DFT results

LC-ωPBE-D3(BJ)/SMD//B3LYP-D4 run on Si-H bond breaking of Si(GeH₃)₃-H, modeling SiGe, through acid hydrolysis with H₃O⁺ in aqueous medium, adduct-free direct pathway, 1 M etchant, 3 added explicit waters (remark: this method missed its lab check; the change with temperature is unreliable; probably too high, as the hydronium must stay beside the bond) finished: log10 of the per-bond transition state theory rate in s⁻¹ at 80 °C in 1 M etchant = -9.4, log10 of the per-bond transition state theory rate in s⁻¹ at 160 °C in 1 M etchant = -7.0
PBE0-D3(BJ)/SMD//B3LYP-D4 run on Sn–O bond cleavage in Sn(OH)₂F-OSn(OH)₃ (a cluster model of SnO₂) by HF₂⁻ in aqueous solution, microsolvated by 3 extra waters, 1 mol/L etchant, metal binds the entering ligand first (remark: this method missed its lab check; the change with temperature is unreliable; the metal has fewer neighbors than in many solids, so may react far more easily than its film; the metal may hold too few waters; ωB97M-V's barriers on metals are below measured ones; forms with a further bridge, which can be much lower, were left out) finished: log10 of the per-bond transition state theory rate in s⁻¹ at 80 °C in 1 M etchant = 0.3
r2SCAN-D4/SMD//B3LYP-D4 run on titanium silicate model compound Si(OH)₃-OTi(OH)₃ undergoing neutral Si–O hydrolysis in aqueous medium, associative mechanism, in pure water, 3 extra water molecules treated explicitly (remark: this method missed its lab check; the change with temperature is unreliable; the metal has fewer neighbors than in many solids, so may react far more easily than its film; the metal may hold too few waters; forms with a further bridge, which can be much lower, were left out) finished: log10 of the per-bond transition state theory rate in s⁻¹ at 80 °C in pure H2O = 2.8, log10 of the per-bond transition state theory rate in s⁻¹ at 160 °C in pure H2O = 3.5
ωB97M-V/SMD//B3LYP-D4 run on aqueous cleavage of the Al-N bond of Al(OH)2(H2O)-NHAl(OH)2(H2O) (a cluster model of AlN) by NH2OH (by its O), microsolvated by 3 extra waters, 1 mol/L etchant, metal binds the entering ligand first (remark: this method missed its lab check; the metal has fewer neighbors than in many solids, so may react far more easily than its film; the metal may hold too few waters; ωB97M-V's barriers on metals are below measured ones; forms with a further bridge, which can be much lower, were left out) finished: log10 of the per-bond transition state theory rate in s⁻¹ at 25 °C in 1 M etchant = 2.3
PBE0-D3(BJ)/SMD//B3LYP-D4 run on HCl-induced Nb–N bond rupture in the oxidized niobium nitride surface model NbO(OH)₂-NHNbO(OH)₂ under aqueous conditions, pathway with the new ligand coordinating to the metal first, 3 additional explicit waters, preformed etchant complex at 1 mol/L (remark: this method missed its lab check; the change with temperature is unreliable; the metal has fewer neighbors than in many solids, so may react far more easily than its film; the metal may hold too few waters; ωB97M-V's barriers on metals are below measured ones; forms with a further bridge, which can be much lower, were left out) finished: log10(k_Eyring/s⁻¹) per bond at 80 °C with 1 mol/L pre-associated etchant = 8.3
ωB97M-V/C-PCM//B3LYP-D4 run on H₃PO₄-mediated Mo–O bond scission in the MoO₃ model cluster MoO₂(OH)-OMoO₂OH in water, microsolvated by 4 extra waters, 1 mol/L etchant, metal binds the entering ligand first (remark: this method missed its lab check; the change with temperature is unreliable; the metal has fewer neighbors than in many solids, so may react far more easily than its film; the metal may hold too few waters; ωB97M-V's barriers on metals are below measured ones; forms with a further bridge, which can be much lower, were left out) finished: log10 of the per-bond transition state theory rate in s⁻¹ at 80 °C in 1 M etchant = 4.2, log10 of the per-bond transition state theory rate in s⁻¹ at 160 °C in 1 M etchant = 5.7
LC-ωPBE-D3(BJ)/SMD//B3LYP-D4 run on Si–H bond cleavage in the silicon cluster model SiH(SiH₃)F-H by OH⁻ in aqueous solution, 3 extra explicit H2O, [etchant] = 1 M, associative pathway (remark: this method missed its lab check; the change with temperature is unreliable; another path, with a much lower barrier, may be taken instead; rough, as its top isn't a saddle) finished: log10 of the per-bond transition state theory rate in s⁻¹ at 80 °C in 1 M etchant = 6.6
ωB97M-V/C-PCM//B3LYP-D4 run on aqueous-phase Si–O bond scission by H₃PO₄ + H₃O⁺ in the SiO₂ model cluster Si(OSiH₃)₃-OSiH₃, 3 more waters included explicitly, 1 mol dm⁻³ etchant with its components already associated, proceeds associatively (remark: this method missed its lab check; the change with temperature is unreliable) finished: log10(k_Eyring/s⁻¹) per bond at 80 °C with 1 mol/L pre-associated etchant = -2.7, log10(k_Eyring/s⁻¹) per bond at 160 °C with 1 mol/L pre-associated etchant = -2.0
r2SCAN-D4/SMD//B3LYP-D4 run on Ge–Si bond cleavage in Ge(SiH₃)(OH)₂-SiH₃ (a cluster model of SiGe) by OH⁻ in aqueous solution, 4 extra explicit H2O, [etchant] = 1 M, associative pathway (remark: this method missed its lab check; the change with temperature is unreliable; ωB97M-V's barriers for Ge and SiGe are far above those from measured etch rates) finished: log10 of the per-bond transition state theory rate in s⁻¹ at 80 °C in 1 M etchant = 0.5
PBE0-D3(BJ)/SMD//B3LYP-D4 run on Ge–N bond breaking by acid (H₃O⁺) hydrolysis at an oxidized germanium nitride surface in water (cluster model: GeF₃-NH₂), 3 extra explicit H2O, [etchant] = 1 M, associative pathway (remark: this method missed its lab check; the change with temperature is unreliable) finished: log10 of the per-bond transition state theory rate in s⁻¹ at 80 °C in 1 M etchant = -1.8, log10 of the per-bond transition state theory rate in s⁻¹ at 160 °C in 1 M etchant = 1.0
r2SCAN-D4/SMD//B3LYP-D4 run on aqueous oxidation of the Si-P bond of SiH2(OH)-PH2 (a cluster model of phosphorus-doped silicon) by H2O2, 1 M etchant, +3 explicit H2O, multi-step oxidation (remark: this method missed its lab check; the change with temperature is unreliable) finished: log10 of the per-bond transition state theory rate in s⁻¹ at 80 °C in 1 M etchant = 2.5
ωB97M-V/C-PCM//B3LYP-D4 run on Al–O bond cleavage in Al(OH)₂(H₂O)-OAl(OH)₂(H₂O) (a cluster model of Al₂O₃) by H₂O₂ in aqueous solution with the reagent's O–O bond left intact, microsolvated by 3 extra waters, 1 mol/L etchant, metal binds the entering ligand first (remark: this method missed its lab check; the change with temperature is unreliable; the metal has fewer neighbors than in many solids, so may react far more easily than its film; the metal may hold too few waters; ωB97M-V's barriers on metals are below measured ones; forms with a further bridge, which can be much lower, were left out) finished: log10 of the per-bond transition state theory rate in s⁻¹ at 80 °C in 1 M etchant = 4.7
PBE0-D3(BJ)/SMD//B3LYP-D4 run on silicon–oxygen bond rupture in a cluster model of P2O5–SiO2 glass, Si(OH)₃-OPO(OH)₂, on reaction with the H₂F₃⁻ anion in aqueous media, 3 extra explicit H2O, [etchant] = 1 M, associative pathway (remark: this method missed its lab check; the change with temperature is unreliable) finished: log10 of the per-bond transition state theory rate in s⁻¹ at 80 °C in 1 M etchant = 6.2
r2SCAN-D4/SMD//B3LYP-D4 run on the aqueous cleavage of the Si-N bond of Si(OSiH3)2(NH2)-NHSiH3 (a cluster model of silicon oxynitride) by HF2⁻ with NH4⁺, 3 further explicit waters, etchant at 1 mol/L, its parts already together, associative path (remark: this method missed its lab check; the change with temperature is unreliable; probably overstates the barrier, as another protonated group would leave first; ωB97M-V's Si-N barriers are far below those from measured etch rates) finished: log10(k_Eyring/s⁻¹) per bond at 80 °C with 1 mol/L pre-associated etchant = 7.7
PBE0-D3(BJ)/SMD//B3LYP-D4 run on aqueous cleavage of the Si-O bond of Si(SiH3)3-OH (a cluster model of silicon) by F⁻, 3 extra explicit H2O, [etchant] = 1 M, associative pathway (remark: this method missed its lab check; the change with temperature is unreliable; rough, as its top isn't a saddle) finished: log10 of the per-bond transition state theory rate in s⁻¹ at 80 °C in 1 M etchant = -1.7
r2SCAN-D4/SMD//B3LYP-D4 run on aqueous cleavage of the Si-C bond of Si(OH)-CH2 at a corner of the cage Si4(CH2)6, whose other corners bear H (a cluster model of SiC) by water, 3 extra explicit water molecules, water only, dissociative route (remark: this method missed its lab check; the change with temperature is unreliable) finished: log10 of the per-bond transition state theory rate in s⁻¹ at 80 °C in pure H2O = -15.6, log10 of the per-bond transition state theory rate in s⁻¹ at 160 °C in pure H2O = -12.0